Simulation summary

[rev-vdW-DF2] Ir(211) (stepped surface) with Pt on one top-plane Ir site: height of Pt above the clean surface's top atoms = 0.07 Å, displacement of Pt from the lattice site = 0.07 Å, distance from Pt to the nearest Ir = 2.69 Å, Bader charge of Pt = -0.20 e, largest displacement of a host atom = 0.03 Å
[optB88-vdW//rev-vdW-DF2] elementary step RuOF* + * → RuF* + O* on Ru(0001) (remark: this method puts whole depositions too far uphill): reaction energy (each species adsorbed separately) = -0.78 eV
[PBEsol on HSE06 geometries] cubic gallium(III) arsenide, H_i, charge 0, spin 1/2, about C3v symmetry, nucleus: As with 4 Ga at 2.44 to 2.45 Å, 8.54 Å from the atom with the most spin, mean of 3 alike (remark: this charge is never the stable one): quadrupole coupling eQVzz/h of ⁷⁵As = -7.12 MHz, net spin on the atom (in its Voronoi cell) = 0.011 electrons
[r²SCAN+rVV10 with PBEsol's Born charges and ε∞] Sr-doped anatase TiO2 with 1 Sr on the Ti sublattice and 2 H at interstitial sites per 16 f.u., most stable ordering identified (C2), optimized at zero stress, undistorted anatase axes labeled so that a ≤ b, single-domain state at 0 K and fixed strain (remark: this method missed its lab check): lowest principal static permittivity = 26.5, middle principal static permittivity = 42.3, highest principal static permittivity = 44.8